{"formula": "NF₃ on aminated m-HfO₂(001) with 3.8 nm⁻² of bridging NH₂ and 3.8 nm⁻² of bridging OH", "case": "coverage 0.95 per nm², intact", "xc": "r²SCAN+rVV10", "remark": "the surface is metastable, as it has a lower form; at best metastable, as a reacted form is lower in r2SCAN+rVV10", "net Bader charge on the adsorbate [e]": -0.03, "vacuum level shift on adsorption [eV]": -0.07}
{"formula": "CH₃N(CH)CHCH(a) → CH₃NCH(a) + C₂H₂(a), CoSi₂(110), Co/Si termination", "xc": "optB88-vdW//rev-vdW-DF2", "remark": "not checked against measurements", "reaction energy (each species adsorbed separately) [eV]": -0.45}
{"formula": "gaseous TaH2Cl", "case": "name: chlorodihydridotantalum", "xc": "G0W0@ωB97X-D3(BJ)//ωB97X-D3(BJ)", "remark": "not checked against measurements", "binding energy of occupied level 7 (counted from the highest, with levels of like energy grouped) [eV]": 14.0, "binding energy of occupied level 8 (counted from the highest, with levels of like energy grouped) [eV]": 25.1}
{"formula": "amorphous indium gallium zinc oxide with an atomic ratio of In:Ga:Zn = 5:1:6", "case": "O atom (bonded to 2 In and 2 Zn; 3.44 Å from the defect) at an O vacancy with one H 2.4 Å away (charge -1; as H on metal; the missing O was bonded to 1 In and 2 Zn; the metals nearest to the vacant site are Zn at 1.5 Å, Zn at 1.6 Å, In at 2.4 Å, Zn at 2.8 Å and Zn at 2.9 Å)", "xc": "r2SCAN meta-GGA", "remark": "not checked against measurements; a learned potential made the glass; it may ionize in a larger cell; metals trap two of the electrons, and in HSE06 such forms are almost never as stable as charge +1; without the cell's charged background, about 0.2 eV higher per unit of positive charge; with the core hole its sign may differ", "initial-state O 1s binding-energy shift (relative to its element's mean in the defect-free film) [eV]": 0.23, "initial-state O 1s binding-energy shift (relative to the same atom without the defect) [eV]": -0.10}